crystal & symmetry & theory & bulk modulus [GPa] & experiment \\
\hline
Be2LaN2 & P4/mbm, no. 127 & r2SCAN+rVV10 & 141 & - \\
GaGe2 & I41/amd, no. 141 & DFT (r2SCAN) & 61 & - \\
BrFNY2 & P-3m1, no. 164 & r2SCAN+D4 & 57 & - \\
SrIn2As2 & P63/mmc & r2SCAN+rVV10 & 53 & - \\
PdSc6Te2 & Pnma, no. 62 & DFT (r2SCAN) & 74 & - \\
Fe8Sn & R-3, no. 148 & DFT (r2SCAN) & 158 & - \\
Ge4O3Se5 & P2, no. 3 & DFT (r2SCAN) & 25 & - \\
Ga2Ge3Ir4Zn & P21212, no. 18 & DFT (r2SCAN) & 185 & - \\
GaS & P2/m & DFT (r2SCAN) & 34 & GaS (P63/mmc): bulk modulus = 37 GPa \\
Sc2O2Te & I4/mmm & DFT (r2SCAN) & 98 & - \\
Ag8Ba & Cmmm, no. 65 & DFT (r2SCAN) & 61 & - \\
Nb17V6Tc8O16 & I4/mmm & DFT (r2SCAN) & 261 & - \\
AgAlIn2O5 & P-6m2, no. 187 & DFT (r2SCAN) & 166 & - \\
CdCs6Ge6Tl6 & R-3, no. 148 & DFT (PBEsol) & 8 & - \\
B4Rh4Y & P42/nmc, no. 137 & DFT (r2SCAN) & 243 & - \\
TlPb2InSe4 & Cmmm & DFT (r2SCAN) & 48 & - \\